an O vacancy with added H near the interface of amorphous Al2O3 on amorphous InGa3Zn2O8, 5.2 Å into the amorphous Al2O3 from interface 1 / HISS (remark: one site in one model; a lower structure may be missing; the passivant doesn't stay bonded at the defect; its depth differs with its charge; not checked against measurements) / E_bind of H (isolated-atom reference, positive = stable against loss of the atom), same charge +2 with and without the atom 1.43 eV
Ga vacancy decorated with H near the interface of an Al₂O₃ overlayer on GaN(0001), 0.8 Å inside GaN from interface 1, Al₂O₃/GaN on the (0001) Ga face / r2SCAN (remark: one site in one model; not checked against measurements) / E_bind of H (isolated-atom reference, positive = stable against loss of the atom), same charge -1 with and without the atom 4.85 eV / energy released on binding a free H atom with the Fermi level in the middle of the GaN band gap 4.85 eV
an O vacancy with added H near the interface of SiO2 on the polar faces of GaN, 2.5 Å into the amorphous SiO2 from interface 1, the Ga face, (0001), of GaN against SiO2 / HSE06 (remark: one site in one model; not checked against measurements) / E_bind of H (isolated-atom reference, positive = stable against loss of the atom), same charge 0 with and without the atom 1.66 eV
an O vacancy with added H near the interface of amorphous HfO2 on amorphous SiO2, 0.8 Å into the amorphous SiO2 from interface 1 / r2SCAN (remark: one site in one model; a nearby site is lower; a lower state of another sort isn't counted; the passivant doesn't stay bonded at the defect; not checked against measurements) / dissociation energy for release of a free H atom, EF = E_VBM of a-HfO₂ 4.13 eV
an O vacancy with added H near the interface of amorphous La2O3 on amorphous SiO2, 0.5 Å into the amorphous La2O3 from interface 1 / HISS (remark: one site in one model; not checked against measurements) / E_bind of H (isolated-atom reference, positive = stable against loss of the atom), same charge +1 with and without the atom 3.96 eV / energy required to remove the H atom to a free atom, with the Fermi level at midgap of amorphous La₂O₃ 3.92 eV
Ti at the Si site with added H near the interface of a HfO₂/SiO₂ bilayer on Si₀.₇₅Ge₀.₂₅(001) strained to match Si, 3.2 Å deep in Si₀.₇₅Ge₀.₂₅, from interface 1 at its top (001) face bordering SiO₂ / HSE06 (remark: one site in one model; not checked against measurements) / E_bind of H (isolated-atom reference, positive = stable against loss of the atom), same charge -1 with and without the atom 2.22 eV / energy released on binding a free H atom with the Fermi level in the middle of the Si₀.₇₅Ge₀.₂₅ band gap 2.20 eV / H removal energy referenced to the free atom at EF = Ev + Eg of Si₀.₇₅Ge₀.₂₅ (positive if bound) 2.22 eV
substitutional titanium (Ti_Al) with additional hydrogen near the a-Al₂O₃/a-InGaZnO₄ heterointerface, 1.3 Å from interface 1 on the amorphous Al₂O₃ side / HISS (remark: one site in one model; the passivant doesn't stay bonded at the defect; its depth differs with its charge; not checked against measurements) / E_bind of H (isolated-atom reference, positive = stable against loss of the atom), same charge +1 with and without the atom 3.15 eV / dissociation energy for release of a free H atom, EF = E_VBM of a-InGaZnO₄ 5.90 eV / energy required to remove the H atom to a free atom, with the Fermi level at midgap of amorphous InGaZnO₄ 4.13 eV / energy gain on capture of a free H atom (positive if bound), Fermi level at the a-InGaZnO₄ conduction band minimum 2.71 eV
substitutional nitrogen (N_O) with additional hydrogen near the a-HfO₂/a-In₃GaZn₂O₈ heterointerface, 0.5 Å from interface 1 on the amorphous In₃GaZn₂O₈ side / HSE06 (remark: one site in one model; not checked against measurements) / E_bind of H (isolated-atom reference, positive = stable against loss of the atom), same charge 0 with and without the atom 4.63 eV